DFT results

Ga vacancy close to the interface between an amorphous HfO₂ layer and the amorphous InGaZnO₄ beneath it, depth in a-InGaZnO₄ = 1.0 Å, relative to interface 1 by r2SCAN (remark: one site in one model; a metastable level in HSE06; the glass itself may hold the carrier; includes a wider rearrangement of the stack; an unsure charge correction; the same calculation in HSE06 missed its lab check) -> transition level above valence band of amorphous InGaZnO4 (+3/+2) 0.58 eV
interstitial-type O defect near the boundary of non-crystalline Al₂O₃ on non-crystalline InGaZnO₄, 1.5 Å into the amorphous InGaZnO4 from interface 2, bonded to 1 In + 2 O at charge +2, bonded to 1 Al + 1 Ga + 1 In + 1 Zn at charge -2 by HISS (remark: one site in one model; a metastable level in HSE06; the same calculation in HSE06 missed its lab check) -> transition level above valence band of amorphous InGaZnO4 (+1/0) 2.17 eV
C_O with added H near the a-SiO₂/a-InGaZnO₄ interface, depth in a-InGaZnO₄ = 1.7 Å, relative to interface 1 by TASK (remark: one site in one model; a metastable level in HSE06; includes a wider rearrangement of the stack; the same calculation in HSE06 missed its lab check) -> transition level above valence band of amorphous InGaZnO4 (+2/+1) 1.69 eV